Computed values

compound, space group, case, functional, result, measured
RbBa2Bi2O7, I4mm, -, r2SCAN meta-GGA, density 7.17 g/cm³; energy above competing phases 0 meV/atom; cohesive energy 4.33 eV/atom; states at Fermi level 0.11 per eV per atom, -
monoclinic Cs6RbS, "C2/c, #15", -, r2SCAN meta-GGA, density 1.97 g/cm³; energy above competing phases 28 meV/atom; cohesive energy 1.42 eV/atom; states at Fermi level 0.75 per eV per atom, -
Lu2MnSe4, Fd-3m, -, r2SCAN meta-GGA, density 6.45 g/cm³; energy above competing phases 1 meV/atom; cohesive energy 4.91 eV/atom, -
monoclinic Sc2GaV2O8, "C2/m, #12", -, r2SCAN meta-GGA, density 4.59 g/cm³; cohesive energy 6.30 eV/atom, -
hexagonal CsHoO2, "P63/mmc, #194", -, r2SCAN meta-GGA, density 7.53 g/cm³; energy above competing phases -28 meV/atom, -
trigonal ordered K1.5Na0.5FeO4, "P-3m1, #164", -, r2SCAN+U+rVV10, density 3.01 g/cm³; energy above competing phases 97 meV/atom, -
orthorhombic HfAu3, "Pmmn, #59", -, r2SCAN meta-GGA, density 17.78 g/cm³; energy above competing phases -11 meV/atom; cohesive energy 4.66 eV/atom; states at Fermi level 0.41 per eV per atom, -
garnet-type Na3Ga3Te2O12, -, -, r2SCAN meta-GGA, density 5.09 g/cm³; energy above competing phases -34 meV/atom; cohesive energy 4.27 eV/atom, -
Ga2AlTe3, C2/m, -, r2SCAN+D4, density 4.88 g/cm³; energy above competing phases 0 meV/atom, -
monoclinic Lu2O2(O2), "C2/m, #12", -, r2SCAN meta-GGA, density 9.47 g/cm³; energy above competing phases 25 meV/atom; cohesive energy 6.53 eV/atom, -
CIPS (CuInP2S6), "Cc, #9", -, r2SCAN meta-GGA, density 3.26 g/cm³; energy above competing phases 0 meV/atom; cohesive energy 3.53 eV/atom, -
triclinic SrGaSbO5, "P-1, #2", -, r2SCAN meta-GGA, density 5.59 g/cm³; energy above competing phases -10 meV/atom; cohesive energy 4.94 eV/atom, -
β-AgGaO2, -, -, r2SCAN meta-GGA, density 6.39 g/cm³; energy above competing phases 89 meV/atom; cohesive energy 4.18 eV/atom, -
monoclinic Y2IrZn, "P21/m, #11", -, r2SCAN meta-GGA, density 8.12 g/cm³; energy above competing phases 9 meV/atom; cohesive energy 4.90 eV/atom; states at Fermi level 0.73 per eV per atom, -
MnSeO3, Pnma, -, r2SCAN+U, density 4.87 g/cm³; energy above competing phases 10 meV/atom, -
orthorhombic ordered RbTe0.5S0.5, "Pnma, #62", -, r2SCAN meta-GGA, density 3.69 g/cm³; energy above competing phases 3 meV/atom; cohesive energy 2.74 eV/atom, -
tetragonal SmCoSi, "P4/nmm, #129", spin polarization neglected, r2SCAN meta-GGA, density 7.05 g/cm³; states at Fermi level 0.154 per eV per atom, -
Sr5Sn3, I4/mcm, -, r2SCAN meta-GGA, density 4.33 g/cm³; energy above competing phases 4 meV/atom; cohesive energy 3.10 eV/atom; states at Fermi level 0.17 per eV per atom, -
tetragonal HfTiIr, "I4mm, #107", -, r2SCAN meta-GGA, density 13.68 g/cm³; energy above competing phases 127 meV/atom; cohesive energy 6.77 eV/atom; states at Fermi level 0.40 per eV per atom, -
Na2CrO4, Cmcm, -, r2SCAN meta-GGA, density 2.86 g/cm³; energy above competing phases -134 meV/atom; cohesive energy 4.49 eV/atom, "density = 2.723 g/cm³ (given as specific gravity), cohesive energy = 2950.1 kJ/mol (enthalpy of atomisation at 298.15 K)"
monoclinic AgHg2InSe4, "Cm, #8", -, r2SCAN+rVV10, density 6.93 g/cm³; energy above competing phases 29 meV/atom; cohesive energy 2.61 eV/atom, -
orthorhombic Zr3Mn4Ge4, "Immm, #71", -, r2SCAN meta-GGA, density 7.08 g/cm³; energy above competing phases 42 meV/atom; cohesive energy 4.70 eV/atom; states at Fermi level 0.45 per eV per atom, -
orthorhombic Mg3TcN4, "Pmn21, #31", -, r2SCAN meta-GGA, density 3.70 g/cm³; energy above competing phases 4 meV/atom; cohesive energy 4.55 eV/atom; states at Fermi level 0.30 per eV per atom, -
Ga3AlP4, I-42m, -, r2SCAN meta-GGA, density 3.69 g/cm³; energy above competing phases 2 meV/atom, -